Calculated properties

We ran hybrid DFT (HSE06) on ZrHfO4 (space group P2/c) (on the lattice of ZrTiO4) and found that its computed smallest direct gap is 6.096 eV.
When BaPbZr<sub>2</sub>O<sub>6</sub> (space group P4/mmm, no. 123) is calculated with DFT (LDA), the density is 7.301 g/cm³, the mean distance to the nearest neighbour is 2.235 Å, the lattice constant a is 4.139 Å, the lattice constant c is 8.271 Å and the mean distance from the Zr site to its 6 nearest neighbours is 2.069 Å.